Computed values

According to r2SCAN+rVV10, one Kr atom in amorphous Sc$_{2}$O$_{3}$ network (at one cell's bottleneck, in a ring of 5 Sc and 5 O atoms, centred 0.7 Å from the nearest atom of the undisturbed glass, closest contact Kr to Sc 2.52 Å, at the transition state) (remark: a learned potential made the glass; bonds of the glass change; counted from a lower form of the glass; one of the path's saddles is unconfirmed, so the barrier may be too low; a lower path may be missing) has a Bader effective charge of krypton of -0.01 e, a maximum atomic displacement of the glass of 2.22 angstrom and a host strain energy of 3.87 eV.